Simulation summary

AgAu<sub>4</sub> (space group C2/m) | DFT (r2SCAN) | electrons per atom (filled shells, Ag 4d) 9.9 | band centre from the Fermi level (filled shells, Ag 4d) -4.59 eV | electrons per atom (filled shells, Au 5d) 9.8 | band centre from the Fermi level (filled shells, Au 5d) -4.28 eV
BaPr<sub>2</sub>PtO<sub>5</sub> (space group P4/mbm) | DFT (r2SCAN) | nearest neighbours (Pt–O) 2.01 Å | nearest neighbours (Pr–O) 2.34 Å | nearest neighbours (Ba–O) 2.98 Å
RbNbCl6 (space group C2/c) | r2SCAN+rVV10 | elastic constant (C46) -0.5 GPa
Sr<sub>2</sub>Pd<sub>2</sub>Cu (space group Immm) | DFT (r2SCAN) | permittivity at 633 nm (ε1) -2.3 | permittivity at 633 nm (ε2) 11
Ca2Ni4Ga3Sn (space group P-4m2) | DFT (r2SCAN) | states at the Fermi level 0.54 per eV per atom
Ca<sub>2</sub>Zn<sub>16</sub>Al (space group R3m) | DFT (r2SCAN) | shear modulus 52.4 GPa | Young's modulus 129 GPa | Poisson ratio 0.23 | density 6.35 g/cm³ | hydrostatic bulk modulus 80.2 GPa | universal anisotropy index 0.05
MgMoO4 (space group I41/amd) | DFT (r2SCAN) | nearest neighbours (Mo–O) 1.77 Å | nearest neighbours (Mg–O) 2.04 Å
Pd<sub>8</sub>Pt<sub>2</sub>Zn (space group C2/m) | DFT (r2SCAN) (remark: metallic, and in good metals electrons carry most of the heat) | bulk over shear modulus 3.59 | longitudinal sound speed 4.47 km/s | transverse sound speed 2.02 km/s | mean sound speed 2.27 km/s | Debye temperature 276 K | minimum lattice thermal conductivity 0.79 W/(m K)